crystal; case; method; remark; result
hydroxylated (1̄11) surface of monoclinic HfO₂ with 2.3 terminal and 2.3 bridging OH groups per nm²; Hf atom (bonded to 4 F, and to 2 O of the surface) of intact adsorbed HfF4, adsorbed at a surface density of 0.76 × 10¹⁴ per cm²; HSE06 ΔSCF on r2SCAN+rVV10 geometries; "its lab check passed, but had no case like this; less sure for a transition metal in a compound"; Hf 4f7/2 binding energy shift relative to the substrate peak 1.04 eV
α-cristobalite SiO₂(101) surface with 4.9 single silanol groups per nm²; "Hf atom (in Cl2H2HfN; bonded to N and 2 Cl, and to 2 O of the surface) of the adsorbed product of the step O-HfCl3* + NH3 → O-HfCl2(NH2)* + HCl (earlier: HfCl4 binds at O-H and loses Cl as HCl), adsorbed at a surface density of 0.61 × 10¹⁴ per cm²"; r2SCAN ΔSCF on r2SCAN+rVV10 geometries; "not checked against measurements; the product may have lower forms; less sure for a transition metal in a compound"; "shift in Hf 4f7/2 core ionisation energy relative to hafnium attached to 4 Cl in HfCl₄ gas -1.29 eV; initial-state contribution to the Hf 4f7/2 core-level shift relative to Hf bonded to 4 Cl in gas-phase HfCl₄ -0.79 eV; final-state component ΔE_final of the Hf 4f7/2 shift from Hf bonded to 4 Cl in HfCl₄ gas -0.50 eV"